Calculations on Sc on Hf's site near the interface of monoclinic HfO2(001) on amorphous SiO2 (1.1 Å into the monoclinic HfO2 layer from interface 2, 7-fold coordinated by O) with HSE06 (remark: one site in one model; involves a charge at which the stack's own anions bond to each other; this method missed its lab check) yield a transition level above valence band of monoclinic HfO2 (+1/-1) of 1.28 eV, a transition level below conduction band of monoclinic HfO2 (+1/-1) of 4.41 eV, a transition level above valence band of amorphous SiO2 (+1/-1) of 1.89 eV and a transition level below conduction band of amorphous SiO2 (+1/-1) of 5.59 eV.
With HSE06, we obtain for N_i near the SiO2/Si3N4 interface (1.1 Å past interface 2 into the amorphous SiO2, for q = +1 bound to 1 N + 1 Si, for q = -3 bound to 3 Si) (remark: one site in one model; a metastable level; its depth differs with its charge; this method missed its lab check; includes rebonding) a vertical level above valence band of amorphous Si3N4 (charge +1 to 0) of 2.46 eV, a relaxation energy after the vertical transition (charge +1 to 0) of 1.68 eV and a mass-weighted displacement ΔQ between the charge states (+1/0) of 18.7 amu^½ Å.
Calculations on an O atom (bonded to 3 Ga; 3.75 Å from the defect) at an O vacancy with one H 2.0 Å away (charge -1; as H on metal; the missing O was bonded to 3 Ga; the metals nearest to the vacant site are Ga at 1.2 Å, Ga at 1.5 Å, Ga at 2.9 Å, Ga at 3.3 Å and Ga at 3.5 Å) in a-GaZnO (Ga:Zn = 5:1) with r²SCAN (remark: not checked against measurements; a learned potential made the glass; metals trap two of the electrons; includes a lasting rearrangement of the glass; without the cell's charged background, about 0.2 eV higher per unit of positive charge; with the core hole its sign may differ) yield an initial-state O 1s binding-energy shift (relative to its element's mean in the defect-free film) of -1.01 eV and an initial-state O 1s binding-energy shift (relative to the same atom without the defect) of -1.03 eV.
With r2SCAN+rVV10, we obtain for an unsupported (101) thin film of I41/amd anatase TiO2 with a thickness of 6 metal-atom layers (2×1 cell with bare faces: 1 Y substituted for Ti, 1 H_i, 39 Å² cell, dopant layer = 2nd cation layer from the surface) (remark: not checked against measurements) a mean change on doping in the bond vectors of cation layer 1 (counted from the face near the dopants) of 0.14 Å, a mean change on doping in the bond vectors of cation layer 2 (counted from the face near the dopants) of 0.23 Å, a mean change on doping in the bond vectors of cation layer 3 (counted from the face near the dopants) of 0.06 Å, a mean change on doping in the bond vectors of cation layer 4 (counted from the face near the dopants) of 0.03 Å, a mean change on doping in the bond vectors of cation layer 5 (counted from the face near the dopants) of 0.01 Å and a mean change on doping in the bond vectors of cation layer 6 (counted from the face near the dopants) of 0.01 Å.
Calculations on random substitution of silicon by boron in cubic cobalt monosilicide [P2_13, #198] (starting from ferromagnetic order, with defects on 6% of silicon positions, or 3.1 out of 100 sites in the crystal) with PBEsol yield a density of 6.86 g/cm³ and a volume change from the perfect crystal with as many sites (uncertain by 0.5 points or more) of -1.4 %.
With HSE06 on r2SCAN geometries, we obtain for an In atom (bonded to 5 O; to 6 O without the defect; 2.36 Å from the defect) at interstitial H (charge -1; as a hydroxyl; nearest metals In at 2.4 Å, Ga at 2.4 Å, In at 2.6 Å, In at 2.6 Å and In at 3.1 Å) in a-InGaO (In:Ga = 2:1) (remark: such values missed their lab check, which had only other elements; a learned potential made the glass; metals trap two of the electrons, and in HSE06 such forms are almost never as stable as charge +1; includes a lasting rearrangement of the glass; the sign means little, as η is near 1) a quadrupole coupling C_Q of ¹¹⁵In of 161 MHz.
With rev-vdW-DF2, we obtain for the reaction SiI3N(C(CH3)(NCH3))(CH3)* → SiI2N(C(CH3)(NCH3))(CH3)* + I* on Co/Si-terminated CoSi2(110) (remark: this method missed its lab check; a lower, chelated state may have been missed; the saddle has no imaginary mode on a rigid slab; DFT didn't follow the whole path) an activation barrier from the adsorbed reactant of 0.01 eV.
With r²SCAN, we obtain for the Si_As–O_As complex in gallium arsenide (charge 0, Cs symmetry, local vibrational mode: the highest of 6) a share of the mode's kinetic energy (on the defect's Si) of 0.78, a share of the mode's kinetic energy (on a Ga 2.34 Å from the defect's Si) of 0.13, a share of the mode's kinetic energy (on a Ga 2.37 Å from the defect's Si, the higher in share of 2 such) of 0.03, a share of the mode's kinetic energy (on a Ga 2.37 Å from the defect's Si, the lower in share of 2 such) of 0.03 and an angle of the motion from a ⟨100⟩ direction (for the defect's Si) of 14 degrees.
Calculations on the band of the antisymmetric N-C stretch of CH3 bonded to N (mixed with the rock of CH3 bonded to N; the higher in wavenumber of 2 such; one mode per cell) at the reacting site after the step SiMe3(NMe2) → SiMe3* + NMe2* on adsorbate-free W(110) (supercell cross-section 1.1 nm²) with rev-vdW-DF2 (remark: such values missed their lab check in r2SCAN+rVV10; the product may have lower forms) yield a harmonic wavenumber of 1071 cm-1.
With TASK on r2SCAN+rVV10 geometries, we obtain for a short-circuited capacitor of (100)-oriented tetragonal Hf0.5Zr0.5O2 (space group P42/nmc) with (110)-oriented iridium electrodes (8 cation planes thick, ordered alloy, clamped to the polar phase's lattice, pseudocubic indices, fourfold axis in the plane along the polar phase's long axis, fcc Ir strained to fit the film, abrupt single-domain model) (remark: the same calculation in HSE06 missed its lab check) an electron barrier (mean of both interfaces) of 2.35 eV and a hole barrier (mean of both interfaces) of 3.21 eV.
With HSE06 ΔSCF, we obtain for a Si atom (bonded to 3 O at 1.62 to 1.63 Å and 1 Si at 2.35 Å; 1.3 Å from the defect's centre; 5.1 Å into the amorphous SiO2 from the interface) at an O vacancy (charge 0; 4.4 Å into the amorphous SiO2 from the interface) in a stack of SiO2/4H-SiC(11-20) stack (remark: atoms' shifts narrowly missed their lab check; one small model of the interface; the frozen core made Si's shifts 12% too large in test molecules; includes this model's interface dipole) a core-level Si 2p binding-energy shift (relative to the mean line inside the 4H-SiC without the defect) of 1.70 eV.
Calculations on the reaction [Hg(NO3)(H2O)5]⁺ ⇌ [Hg(NO3)(OH)(H2O)2] + 2 H2O + H⁺ in aqueous solution (ligand, in any protonation state: nitrate) with LC-ωPBE-D3(BJ)/SMD//B3LYP-D4 with no outer waters and a literature proton hydration energy (remark: the same calculation in ωB97M-V/SMD missed its lab check; the method's mean absolute error on like measurements is 4.1 log units) yield a pKa at 25 °C of -1.5.
Calculations on the reaction OH* + MeOH → OMe* + H2O (surface group's replacement) on hexagonal La2O3(0001) hydroxylated to 10.0 OH/nm² (periodic surface cell, 1.20 nm²) with HSE06-D3(BJ)//r2SCAN+rVV10 (remark: not checked against measurements; a higher saddle may lie on the way; the barrier may be largely the molecule's release from another site; the saddle covers only part of the step) yield an activation barrier (from the adsorbed state) of 0.69 eV, a transition-state energy (relative to the separated reactants) of -0.39 eV, a reverse barrier (from the adsorbed products) of 0.11 eV and an overall barrier (largest rise from any state to a later one, desorption included) of 0.95 eV.
With LDA, we obtain for orthorhombic Pca2_1 Hf0.5Zr0.5O2 with Ga and Sc on 3.12% and 3.12% of the cation sites and compensating V_O on 1.56% of the O sites (0 GPa, Hf15Zr15GaScO63 quasirandom supercell, single configuration) (remark: not checked against measurements) a mean optical permittivity of 5.28.
Calculations on diffusion of Al in the plane of the coincidence interface of Cu(111) with Si-terminated 3C-SiC(111) (13:9 lattice match, 13.9° rotation, strains of -1.4% and -1.4% in SiC) with RPBE (remark: the same calculation in r2SCAN missed its lab check; an idealized interface) yield an activation energy including any defect formation (along [-101]) of 1.52 eV, an activation energy including any defect formation (along [1-21]) of 1.52 eV, an activation energy in the easiest direction minus the bulk's of -0.11 eV and an activation energy in the easiest direction minus the bulk's, plus the segregation energy of -0.11 eV.
Calculations on Pt at the Σ13 (510)[001] symmetric tilt grain boundary in bcc Mo (substituting on the most compressed Mo site, one solute atom per 0.76 nm²) with r²SCAN (remark: this method missed its lab check) yield a segregation energy from a substitutional site in bulk Mo (negative if bound) of -0.45 eV.
With r²SCAN, we obtain for an O atom (bonded to 3 In and 1 Zn; 3.98 Å from the defect) (the higher in coupling of 2 such) at interstitial H (charge +1; as a hydroxyl; nearest metals In at 2.6 Å, In at 2.7 Å, In at 2.7 Å, In at 2.8 Å and In at 2.8 Å) in amorphous In-Zn oxide (In:Zn = 5:1) (remark: such values missed their lab check; a learned potential made the glass) a quadrupole coupling C_Q of ¹⁷O of 4.10 MHz and a field-gradient asymmetry η of 0.60.
With r2SCAN+rVV10, we obtain for a polar Pca2_1 HfO2(001) slab between the Ti faces of two TiN(111) electrodes shorted together (8 cation planes thick, rock-salt TiN strained to fit the film, abrupt single-domain model, polarization counted from cubic fluorite, with 1/2 O removed and 1/2 N added for each outermost cation at its top interface, polarized away from the top interface, planes counted from the interface that the polarization points away from) (remark: not checked against measurements) an out-of-plane polar cation-anion offset in cation plane 2 of 0.26 Å, an out-of-plane polar cation-anion offset in cation plane 3 of 0.27 Å, an out-of-plane polar cation-anion offset in cation plane 4 of 0.28 Å, an out-of-plane polar cation-anion offset in cation plane 5 of 0.28 Å, an out-of-plane polar cation-anion offset in cation plane 6 of 0.28 Å and an out-of-plane polar cation-anion offset in cation plane 7 of 0.28 Å.
With r2SCAN+rVV10, we obtain for a Cl atom (in Cl5Si2; bonded to Si; Cl-Si 2.10 Å) of reacted Si2Cl6 (split into Cl5Si2 (on Ge) and Cl (on Si)) on p(2×2) asymmetric-dimer phase of clean Si0.5Ge0.5(100) (adsorption density 0.82 nm⁻²) (remark: one random arrangement of the alloy; other products may be lower) a height above the adsorbate-free surface's top heavy atom of 1.5 Å.
Calculations on zinc blende AlN co-doped with 16.7% Ga and 16.7% La on the cation sites (0 GPa, Al32Ga8La8N48 quasirandom supercell, single configuration) with r2SCAN+rVV10 yield an effective coordination number of Al of 3.9, a mean bond length of Al of 1.912 Å, an effective coordination number of La of 4.0, a mean bond length of La of 2.347 Å, an effective coordination number of Ga of 4.0 and a mean bond length of Ga of 1.973 Å.
Calculations on the reaction Co(Me-amd)2(g) + 3/2 chd(g) → Co(s) + 13/2 C2H4(g) + 4 HCN(g) (Me-amd: N,N'-dimethylacetamidinate, chd: 1,3-cyclohexadiene) with RPBE//rev-vdW-DF2 (remark: this method missed its lab check, putting depositions too far uphill) yield an electronic reaction energy of 5.43 eV, a reaction free energy with each gas at 1 bar (200 °C) of -1.34 eV, a reaction free energy with each gas at 1 bar (300 °C) of -2.59 eV and a reaction free energy with each gas at 1 bar (400 °C) of -3.83 eV.
With ωB97M-V//ωB97X-D3(BJ), we obtain for the vapor-phase conversion of HfF4 and GeH3 into HfF3 and GeH3F by an abstraction mechanism (remark: this method missed its lab check on activation energies; the saddle lies below the separated products; strong spin-orbit coupling is left out) an activation enthalpy at 298 K (from separated reactants, doublet path) of 90.6 kJ/mol.
Calculations on a Cr atom (in C4CrO4; bonded to 4 C, and to 3 Rh of the surface) of reacted Cr(CO)6 (split into C4CrO4 (on Rh) and 2 × CO (on Rh)) on adsorbate-free Rh(111) (adsorption density 1.01 nm⁻²) with r2SCAN+rVV10 (remark: other products may be lower) yield a shortest bond length Cr-C of 1.88 Å, a longest bond length Cr-C of 2.02 Å, a shortest bond length Cr-Rh (to the surface) of 2.42 Å, a longest bond length Cr-Rh (to the surface) of 2.62 Å and a height above the adsorbate-free surface's top heavy atom of 1.9 Å.
Calculations on Sb on Ta's site in amorphous Ta40W35Si25 (mean over sites) with RPBE on r2SCAN geometries (remark: not checked against measurements; a learned potential made the glass; only 1 site gave a value; sites were chosen for an easy hop of the host's atom) yield a binding energy to a neighbouring Ta vacancy (positive if they attract) of 0.64 eV, a barrier to hop into a neighbouring Ta vacancy of 0.04 eV and an activation energy of the vacancy hop relative to Ta's own (barrier difference less binding) of -1.02 eV.